crystal & symmetry & method & theoretical least direct gap [eV] \\
\hline
monoclinic Ca$_{2}$Lu$_{3}$N$_{4}$ & C2/m & r²SCAN & 0.65 \\